## AgPtO3 (Fd-3m)
r2SCAN results
formation energy: -0.43 eV atom⁻¹

## Mn6(PO4)4·H2O (Cc, no. 9)
r2SCAN+U results
E(VB) − E(VB−1) in the spin channel of the valence-band maximum: 0.00 eV

## Cs2LiYBr6 (R-3m, no. 166)
r2SCAN+SOC results
VB spin splitting: 0.00 meV
valence-band spin-splitting strength α_v: 0.00 eV Å
SOC-induced conduction-band spin splitting: 0.00 meV
spin-splitting parameter α of the conduction band: 0.00 eV Å

## TaNb5Ir2 (P-4m2)
r2SCAN results
principal component of the electric field gradient at the tantalum site: 14.4 ×10²¹ V/m²
EFG asymmetry parameter η at the Ta site: 0.00
magnitude of the Ta quadrupole coupling constant: 1108 MHz
frequency of the uppermost Ta NQR line: 237 MHz

## Ca2HfIr4Ge3 (P-4m2)
r2SCAN results
CIELAB lightness L*: 73
CIELAB red-green coordinate a*: 6
CIELAB b*: 2
C* value in CIELAB color space: 6

## Ag7In2Sn2 (C2/m, no. 12)
r2SCAN results
energy width ΔE of the hyperbolic window: 0.00 eV
absorptive part ε_2 of the interband dielectric function averaged from 800 to 2500 nm: 58

## LaPt4Cu (P-6m2, no. 187)
r2SCAN results
formation energy: -0.78 eV atom⁻¹

## PbPt2O4 (P-1, no. 2)
HSE06 results
calculated bandgap energy: 0.00 eV

## SrNiRu2O8 (C2/m, no. 12)
r2SCAN+U results
single-crystal elastic constant C44: 36.9 GPa
single-crystal elastic constant C55: 26.5 GPa
single-crystal elastic constant C66: 10.8 GPa
single-crystal elastic constant C15: -20.2 GPa
single-crystal elastic constant C25: -4.9 GPa
single-crystal elastic constant C35: -8.0 GPa

## Cs2HfCl5F (I4mm, no. 107)
r2SCAN+rVV10 results
effective mass of electrons in the (001) plane: 1.4 m₀

## Ag5Zn2Sn (I4/mmm)
r2SCAN results
principal component of the electric field gradient at the zinc site: 2.09 ×10²¹ V/m²
EFG asymmetry parameter η at the Zn site: 0.32
magnitude of the Zn quadrupole coupling constant: 6.16 MHz
frequency of the uppermost Zn NQR line: 1.81 MHz
principal component of the electric field gradient at the tin site: -2.17 ×10²¹ V/m²
EFG asymmetry parameter η at the Sn site: 0.00

## KCu2F5 (Imma)
r2SCAN+U results
calculated minimum direct energy gap: 2.51 eV